First-principles data

crystal & system & method & remark & ¹⁷O isotropic hyperfine coupling constant [MHz] & ¹⁷O HFC tensor principal value of least magnitude [MHz] & intermediate-magnitude principal component of the oxygen-17 hyperfine interaction [MHz] & largest-magnitude principal value of the ¹⁷O hyperfine tensor [MHz] \\
\hline
a-In–Ga–Zn–O with cation ratio In:Ga:Zn = 1:3:2 & O atom (neighbours Ga at 1.90 Å (which has 3 O), Ga at 1.92 Å (5 O), Zn at 2.04 Å (4 O); 3.08 Å from the defect) at an O vacancy holding one H (charge 0; as H on metal; the missing O was bonded to 2 Ga and 1 Zn; nearest metals Ga at 1.6 Å, Ga at 1.9 Å, Zn at 2.2 Å, Ga at 3.2 Å and Ga at 3.3 Å) & LAK on r2SCAN geometries & not checked against measurements; a learned potential made the glass; this form is never the stable one in HSE06 & -52.1 & -36.6 & -36.9 & -82.8 \\